DFT results

DFT (r2SCAN) predicts that InNbHf (No. 107) has a unit-cell edge length a of 3.566 Å and a c-axis lattice parameter of 9.638 Å.
DFT-PBEsol predicts that the point defect Pb_Sn in SnZnMnO4 (No. 74) (1/4 substitution) has a unit-cell edge length a of 6.066 Å, a lattice parameter b of 6.427 Å, a c-axis lattice parameter of 8.643 Å, an avg. dopant–NN distance (6 neighbors) of 2.412 Å and a change in cell volume per atom of 0.858 %.
DFT (r2SCAN) gives the point defect Ag_Rh in Sn2RhLa (No. 166) (1/8 substitution) a unit-cell edge length a of 4.511 Å, a c-axis lattice parameter of 16.89 Å, an avg. dopant–NN distance (6 neighbors) of 2.825 Å and a change in cell volume per atom of 0.945 %.
DFT (r2SCAN) gives the point defect N_C (site 2 of 6) in ZrHf2Al4C6 (No. 160) (1/24 substitution) a unit-cell edge length a of 3.314 Å, a c-axis lattice parameter of 48.92 Å, an avg. dopant–NN distance (5 neighbors) of 2.052 Å and a change in cell volume per atom of -0.551 %.
DFT-PBEsol predicts that La substituting for Eu in Eu2MgSi2O7 (P-421m) (1 in 8) has a unit-cell edge length a of 8.010 Å, a c-axis lattice parameter of 5.087 Å, an avg. dopant–NN distance (8 neighbors) of 2.572 Å and a change in cell volume per atom of 0.409 %.
DFT-PBEsol gives Sn4RhLa2 (No. 38) a unit-cell edge length a of 4.547 Å, a lattice parameter b of 4.593 Å, a c-axis lattice parameter of 17.42 Å, a calculated density of 7.811 g/cc, a mean nearest-neighbour (NN) spacing of 2.852 Å and a minimum interatomic distance of 2.557 Å.
DFT (r2SCAN) gives Li substituting for Au in Zr3Au (P4/mmm) (1 in 8) a unit-cell edge length a of 3.229 Å, a c-axis lattice parameter of 8.254 Å, an avg. dopant–NN distance (12 neighbors) of 3.039 Å and a change in cell volume per atom of -0.201 %.
hybrid DFT (HSE06) predicts that ordered Mg0.4Cd0.6S (No. 119) has a unit-cell edge length a of 4.104 Å, a c-axis lattice parameter of 28.88 Å, a calculated density of 3.729 g/cc, a mean nearest-neighbour (NN) spacing of 2.491 Å and a minimum interatomic distance of 2.456 Å.
hybrid DFT (HSE06) gives Bi substituting for Se (site 3 of 7) in Cd5Zn2Se7 (R3m) (1 in 21) a unit-cell edge length a of 7.415 Å, a lattice parameter b of 4.283 Å, a c-axis lattice parameter of 24.48 Å, an avg. dopant–NN distance (4 neighbors) of 2.778 Å and a change in cell volume per atom of 1.422 %.
DFT (r2SCAN) gives the point defect Mg_Zn in MnZnCa3O6 (No. 167) (1/4 substitution) (remark: not the ground state) a unit-cell edge length a of 9.112 Å, a c-axis lattice parameter of 10.56 Å, an avg. dopant–NN distance (6 neighbors) of 2.120 Å and a change in cell volume per atom of -0.079 %.
DFT (r2SCAN) gives the point defect Pt_Si in silica (No. 122) (1/16 substitution) a unit-cell edge length a of 5.041 Å, a c-axis lattice parameter of 7.023 Å, an avg. dopant–NN distance (4 neighbors) of 1.921 Å and a change in cell volume per atom of -0.336 %.
DFT (r2SCAN) gives the point defect Sn_Zn in ordered Mg0.5Zn0.5O (No. 156) (1/9 substitution) a unit-cell edge length a of 3.275 Å, a c-axis lattice parameter of 5.239 Å, an avg. dopant–NN distance (4 neighbors) of 2.240 Å and a change in cell volume per atom of 2.932 %.
DFT (r2SCAN) gives the point defect Pb_Ga (site 2 of 3) in Ga3In4BP8 (No. 3) (1/6 substitution) a unit-cell edge length a of 5.623 Å, a lattice parameter b of 11.21 Å, a c-axis lattice parameter of 5.633 Å, an avg. dopant–NN distance (4 neighbors) of 2.618 Å and a change in cell volume per atom of 2.958 %.
hybrid DFT (HSE06) predicts that the point defect As_Sb (site 1 of 3) in ordered AlP0.5Sb0.5 (No. 8) (11.1% As-doped) has a unit-cell edge length a of 13.56 Å, a lattice parameter b of 4.091 Å, a c-axis lattice parameter of 11.57 Å, an avg. dopant–NN distance (4 neighbors) of 2.467 Å and a change in cell volume per atom of -1.375 %.
DFT (r2SCAN) gives MgCaP (No. 139) a unit-cell edge length a of 4.128 Å and a c-axis lattice parameter of 14.94 Å.
DFT (r2SCAN) predicts that Ge substituting for C (site 2 of 4) in Ta4Nb3C7 (R-3m) (3.57% Ge) has a unit-cell edge length a of 3.181 Å, a c-axis lattice parameter of 54.62 Å, an avg. dopant–NN distance (6 neighbors) of 2.452 Å and a change in cell volume per atom of 2.009 %.
DFT (r2SCAN) gives Ta2CN (No. 187) a unit-cell edge length a of 2.990 Å and a c-axis lattice parameter of 22.96 Å.
DFT (r2SCAN) predicts that Sc6As3Sb2Bi (No. 12) has a unit-cell edge length a of 17.66 Å, a lattice parameter b of 4.007 Å, a c-axis lattice parameter of 8.117 Å, a calculated density of 5.650 g/cc, a mean nearest-neighbour (NN) spacing of 2.799 Å and an interaxial angle β in the conventional cell of 104.4 degrees.
DFT-PBEsol gives InNaCs2H6 (No. 225) a unit-cell edge length a of 8.729 Å.
DFT (r2SCAN) predicts that AuPd2Ca3 (No. 65) has a unit-cell edge length a of 4.994 Å, a lattice parameter b of 14.95 Å, a c-axis lattice parameter of 3.571 Å, a calculated density of 6.604 g/cc, a mean nearest-neighbour (NN) spacing of 3.039 Å and a minimum interatomic distance of 3.023 Å.
DFT (r2SCAN) predicts that the point defect Cd_In in GaIn2P2Sb (No. 119) (1/10 substitution) has a unit-cell edge length a of 4.163 Å, a c-axis lattice parameter of 18.33 Å, an avg. dopant–NN distance (4 neighbors) of 2.663 Å and a change in cell volume per atom of -0.476 %.
DFT (r2SCAN) gives Ni2FeRhO6 (No. 146) a unit-cell edge length a of 4.985 Å and a c-axis lattice parameter of 13.55 Å.
DFT (r2SCAN) gives Pb substituting for Al (9-fold site) in La3Cu2Al3 (P21/m) (1 in 12) a unit-cell edge length a of 4.674 Å, a lattice parameter b of 15.37 Å, a c-axis lattice parameter of 5.753 Å, an avg. dopant–NN distance (2 neighbors) of 2.836 Å and a change in cell volume per atom of 2.636 %.
DFT (r2SCAN) predicts that Pb substituting for Al in delafossite CuAlO2 (R-3m) (1 in 13) has a unit-cell edge length a of 2.905 Å, a c-axis lattice parameter of 16.98 Å, an avg. dopant–NN distance (6 neighbors) of 2.248 Å and a change in cell volume per atom of 4.511 %.
DFT (r2SCAN) predicts that Pt4La3Ge2Si2 (No. 71) has a unit-cell edge length a of 4.276 Å, a lattice parameter b of 4.324 Å and a c-axis lattice parameter of 24.78 Å.
DFT-PBEsol predicts that an erbium substitutional on silver in L12 Pt$_3$Ag (Pm$\bar{3}$m) (1-in-8 replacement) has a unit-cell edge length a of 3.954 Å, an avg. dopant–NN distance (12 neighbors) of 2.816 Å and a change in cell volume per atom of 1.141 %.
DFT (r2SCAN) gives the point defect I_S in zinc-blende cadmium sulfide (No. 216) (3.7% I-doped) a unit-cell edge length a of 5.919 Å, an avg. dopant–NN distance (4 neighbors) of 2.976 Å and a change in cell volume per atom of 2.105 %.
DFT-PBEsol predicts that the point defect Fe_Co in CoRu5NbTa (No. 123) (1/4 substitution) has a unit-cell edge length a of 3.832 Å, a c-axis lattice parameter of 7.574 Å, an avg. dopant–NN distance (12 neighbors) of 2.687 Å and a change in cell volume per atom of 0.224 %.
DFT-PBEsol gives the point defect Cd_In (13-fold site) in Sn6GaIn8 (No. 148) (1/16 substitution) a unit-cell edge length a of 8.339 Å, a c-axis lattice parameter of 19.24 Å, an avg. dopant–NN distance (13 neighbors) of 3.362 Å and a change in cell volume per atom of -0.794 %.
DFT (r2SCAN) predicts that CsRbPdS2 (Imm2) has a unit-cell edge length a of 3.687 Å, a lattice parameter b of 7.491 Å and a c-axis lattice parameter of 10.16 Å.
DFT (r2SCAN) predicts that La substituting for Ba (14-fold site) in Ba3Ag2 (R-3) (1 in 18) has a unit-cell edge length a of 10.56 Å, a c-axis lattice parameter of 19.18 Å, an avg. dopant–NN distance (14 neighbors) of 3.750 Å and a change in cell volume per atom of -0.659 %.
DFT (r2SCAN) gives the point defect Pd_Ni in Ni3Pt3Mo (No. 176) (1/12 substitution) a unit-cell edge length a of 7.088 Å, a c-axis lattice parameter of 4.336 Å, an avg. dopant–NN distance (12 neighbors) of 2.690 Å and a change in cell volume per atom of 1.219 %.